DFT results

Crystal	Case	Theory	Remark	Principal ²⁷Al hyperfine coupling of smallest magnitude [MHz]	Principal ²⁷Al hyperfine coupling of second-largest magnitude [MHz]	Largest-magnitude principal value of the ²⁷Al hyperfine tensor [MHz]
AlN	Os_Al center, charge +2, spin 1/2, about Cs symmetry, nucleus: Al with 4 N at 1.87 to 1.95 Å, 3.25 Å from the atom with the most spin, mean of 2 alike	DFT-HSE06	the isotropic part lacks core polarization	3.87	4.57	10.1